When monoclinic Rb2PaU2S6 (space group C2/m) is calculated with r²SCAN+rVV10 shifted to the HSE06 gap, the n (E ∥ b, λ = 589 nm) is 1.82, the n (λ = 589 nm, E at 6° to a) is 1.91 and the 589 nm index of refraction with vibration direction nearly normal to (001) is 2.21. We ran r²SCAN on SrPt4Si12 (space group Im-3) and found that its wavelength of the reflectance dip is 560 nm and its reflectance at the dip is 39 %. When Ca4Ag2Au5 (space group P2/m) is calculated with r²SCAN, the imaginary part of the dielectric constant due to interband transitions at 3 eV is 5.5 and the imaginary part of the dielectric constant due to interband transitions at 5 eV is 5.0. When triclinic CsPaH2Br8 (space group P-1) is calculated with r²SCAN+rVV10, the barycentre of the filled part of the H 1s band referenced to the valence band edge E_v is -4.65 eV, the electron occupation of the 4p subshell per bromine atom is 5.2 and the barycentre of the filled part of the Br 4p band referenced to the valence band edge E_v is -1.27 eV.